VNiP [P-62m] | MGGAC | near-Fermi-level density of states (DOS, window half-width ≈ 0.4 eV): 0.833 states/eV per atom